Computed values

GAM predicts that ZnPbHg6Se8 (Pm) (remark: doubtful: it includes the strain energy of another functional's geometry) has a formation energy from the elements of -0.10 eV atom⁻¹.
rev-vdW-DF2 predicts that W2TiMoS8 (P3m1) (+1.6% equibiaxial strain in (0001), other strain components zero) has an elastic strain energy of 7.540 meV per atom and an avg. in-plane stress (+ = tension) of 4.016 GPa.
PBEsol predicts that AgSn (Cmmm) (remark: doubtful) has an extinction coefficient κ (λ = 589 nm) of 4.512.
revTPSS predicts that CaV2O6 (C2/m) (uniaxial strain ∥ [010]: -1%) has a theoretical band gap of 2.94 eV.